{"formula": "a free-standing (-111) film of 3 cation layers cut from monoclinic (P21/c) ZrO2", "case": "with 4 H2O taken up on each face per 44 Å² cell", "xc": "LDA on r2SCAN+rVV10 geometries", "remark": "the same calculation in r2SCAN+rVV10 missed its lab check", "surface energy per unit area (mean of both faces, relative to the crystal and free H2O at 0 K) [J/m2]": -0.80, "adsorption energy per H2O relative to the bare film (negative if favorable) [eV]": -1.449}
{"formula": "free-standing (010) slab of antipolar orthorhombic (Pbca) HfO2 with 6 cation layers", "case": "planes indexed in a 10.0 × 5.2 × 5.0 Å lattice, strained by -1.5% along both in-plane axes, bare surfaces", "xc": "LDA on r2SCAN+rVV10 geometries", "remark": "not checked against measurements", "surface energy per unit area (mean of both faces, relative to the equally strained crystal) [J/m2]": 2.16, "relative energy (unstrained monoclinic P21/c bulk taken as zero) [meV per cation]": 577.2, "energy of the equally strained parent crystal relative to the unstrained bulk monoclinic (P21/c) phase [meV per cation]": 29.2, "magnitude of the vacuum-level offset between the two faces [eV]": 0.00}
{"formula": "unsupported 4-cation-layer Hf0.5Zr0.5O2 (010) slab cleaved from the centrosymmetric orthorhombic Pbcn phase", "case": "hkl relative to a 4.9 Å × 5.7 Å × 5.2 Å cell, alternating Hf and Zr cation planes, unpassivated", "xc": "one-shot HSE06 on r2SCAN+rVV10 orbitals and geometries", "remark": "not checked against measurements", "surface energy per unit area (mean of both faces) [J/m2]": 1.30, "E − E(bulk monoclinic P21/c) [meV per cation]": 604.3, "polymorph energy of the bulk from which the slab was cut, measured from the monoclinic (P21/c) bulk [meV per cation]": 82.2}